Computed values

PET-OMat-S (machine-learned potential) gives a two-dimensional crystal of CaC12 (P6/mmm) (1L) (remark: doubtful: it includes the strain energy of another functional's geometry) a formation energy of -0.12 eV per atom.
r2SCAN predicts that a neutral missing oxygen atom (v_O) (next to 1 Co) in Sr4TiCoO8 (Cmmm) (28-atom cell, chemical potentials of the pure elements) (remark: doubtful: the run may have ended in a false, metastable or unconverged electronic or spin state) has an E_f of 3.32 eV.
r2SCAN gives ordered Sr0.5Ca0.5Co2Ga2 (F222) a unit-cell edge length a of 5.579 angstrom, a lattice parameter b of 10.04 angstrom, a lattice parameter c of 12.55 angstrom, a crystal density of 6.070 g/cm3, a mean nearest-neighbour distance of 2.474 angstrom and an average bond length from Ga to its 4 closest atoms of 2.324 angstrom.
HSE06 predicts that TeSeO4 (Ima2) has a strong optical absorption onset E_onset at 10 μm⁻¹ of 4.243 eV, a R at 589 nm of 12.99 %, a refractive index at a wavelength of 589 nm of 2.127, an extinction coefficient κ (λ = 589 nm) of 0.000, a refractive index at a wavelength of 193 nm of 2.200 and an extinction coefficient κ (λ = 193 nm) of 1.325.
PBEsol predicts that Hf5Rh4Cu(110) (P4/mmm) (slab thickness = 4.6 Å) (remark: doubtful) has a density of electronic states g(E) within roughly 0.2 eV on either side of the Fermi level of 0.759 states/eV per atom.
HSE06 gives ordered ZrTe0.5Se0.5 (Amm2) a bulk modulus B of 114 GPa.
r2SCAN gives an indium-for-tin substitution (In_Sn) in Mg9GaSn2 (P4/mmm) (1/8 substitution) a density of electronic states g(E) within roughly 0.4 eV on either side of the Fermi level of 0.361 states/eV per atom.
GAM gives a nickel-for-palladium substitution (Ni_Pd) (4-fold site) in Sr2PtPd3Si4 (C222) (1/9 substitution) (remark: doubtful: it includes the strain energy of another functional's geometry) a substitutional energy of 0.44 eV.
LDA predicts that a neutral missing molybdenum atom (v_Mo) in NbMoN (P4/nmm) (24-atom simulation cell) has a density of electronic states g(E) within roughly 0.4 eV on either side of the Fermi level of 0.456 states/eV per atom.
HSE06 gives RhPdZnGa(110) (F-43m) (slab thickness = 17.0 Å) a density of electronic states g(E) within roughly 0.2 eV on either side of the Fermi level of 0.305 states/eV per atom.
optB86b-vdW predicts that a two-dimensional crystal of Hf2PtSe3Te3 has an electron affinity (EA) of 4.61 eV.
MACE-MPA-0 (machine-learned potential) predicts that a neutral Ga vacancy (next to 8 Ga and 4 Hf) in ScHfGa6 (P4/mmm) (32-atom cell, from the pure elements) has an E_f of 0.58 eV.